Simulation summary

- InGaZnO4 in the amorphous phase, Ga atom (neighbours O at 1.84, 1.85 and 1.87 Å; H at 1.57 Å; nearest metal Zn at 2.96 Å; 1.57 Å from the defect) at an O vacancy holding one H (charge +1; as H on metal; the missing O was bonded to 1 In, 1 Ga and 2 Zn; nearest metals Ga at 1.9 Å, In at 2.3 Å, Zn at 2.6 Å, Zn at 3.1 Å and In at 3.6 Å): HSE06 on r2SCAN geometries (remark: such values missed their lab check; a learned potential made the glass; includes a lasting rearrangement of the glass) NQCC C_Q for Ga-71 -20.0 MHz, η (EFG) 0.60